Zr5Ge2Te2 [Cmce] / r2SCAN meta-GGA / small-sphere absorption in water over the 400–700 nm range 17 μm²/μm³ / small-sphere absorption in water over the 700–1350 nm range 6.0 μm²/μm³
Ti4Nb3In [P4/mmm] / r2SCAN meta-GGA / small-sphere absorption in water over the 400–700 nm range 15 μm²/μm³ / small-sphere absorption in water over the 700–1350 nm range 3.8 μm²/μm³